DFT results

HfPt8 (I4/mmm) was studied in DFT-PBEsol, where its bulk modulus K equals 271 GPa.

Within rVV10, Sn2GeS3Se3 (P3m1) is found to have a bulk modulus K of 36 GPa.

Within DFT-HSE06, TiAuZnAl (F-43m) is found to have a bulk modulus K of 131 GPa.

Within SG4, Al4As3Sb (P3m1) is found to have a bulk modulus K of 67 GPa.

Within DFT-PBEsol, Ge5Se4Te (Immm) (remark: doubtful: the cell is unstable against strain in DFT) is found to have a bulk modulus K of 65 GPa.

Within DFT-HSE06, In3GaS4Te2 (P1) is found to have a bulk modulus K of 21 GPa.

RbKAu2C4 (I4/mmm) was studied in DFT-PBEsol, where its bulk modulus K equals 38 GPa.

Within DFT-PBEsol, SrCaPt3Zn (R3m) is found to have a bulk modulus K of 119 GPa.

Within PET-MAD-S 1.6+D3(BJ) (machine-learned potential), VNIF3 (P-1) is found to have a bulk modulus K of 20 GPa.

HfTiB4 (P6/mmm) was studied in PET-OMAD-S (machine-learned potential), where its bulk modulus K equals 225 GPa.

LaYCu2Si2 (P-3m1) was studied in DFT-PBEsol, where its bulk modulus K equals 97 GPa.

Within DFT-PBEsol, Ga3AlP3Sb (R3m) is found to have a bulk modulus K of 74 GPa.

Within DFT-PBEsol, NbNi5 (P-62m) is found to have a bulk modulus K of 233 GPa.

NaAlSTe (I212121) was studied in PET-OMAD-S (machine-learned potential), where its bulk modulus K equals 26 GPa.

CaMn2NAs (Cmcm) was studied in DFT-r2SCAN (remark: not the ground state; doubtful: it relaxed to a cell whose proportions differ from the given one's by over 8%), where its bulk modulus K equals 80 GPa.

TaMn2S6 (C2/m) was studied in rVV10, where its bulk modulus K equals 43 GPa.

Within SevenNet-l3i5 (machine-learned potential), MgHg5Se4Te2 (P31m) is found to have a bulk modulus K of 38 GPa.

Y4NS3 (Cmmm) was studied in DFT-HSE06, where its bulk modulus K equals 107 GPa.

Within DFT-PBEsol, MgIn2SeSTe2 (P1) is found to have a bulk modulus K of 27 GPa.

Within DFT-HSE06, TaNbWRu (P4mm) is found to have a bulk modulus K of 266 GPa.

MgZnSn2O6 (Imm2) was studied in B3LYP, where its bulk modulus K equals 83 GPa.

CaNi3In2 (P6/mmm) was studied in DFT-PBEsol, where its bulk modulus K equals 101 GPa.

Within PET-MAD-S 1.6 (machine-learned potential), Be2CdZnSe2S2 (C2) is found to have a bulk modulus K of 72 GPa.

Within DFT-PBEsol, RbRaF6 (Pm-3) is found to have a bulk modulus K of 29 GPa.